adsorbate-free Ir(111), surface Ir atom (bonded to 9 Ir, and to Cl of the adsorbate; level with the adsorbate-free surface's top heavy atom; one of 6 alike) beside reacted PCl3 (split into ClP (on Ir) and 2 × Cl (on Ir)), adsorbed at an areal density of 0.98/nm²; r²SCAN ΔSCF on r²SCAN+rVV10 geometries (remark: its lab check passed, but had no case like this; other products may be lower); Fermi-referenced Ir 4f7/2 XPS binding energy calibrated to a single measured peak: 60.50 eV; ΔE_B(Ir 4f7/2) relative to the substrate line: -0.31 eV; Ir 4f7/2 BE shift from the substrate line (initial-state part only): -0.31 eV; Ir 4f7/2 core-level shift from the substrate line (final-state part only): 0.00 eV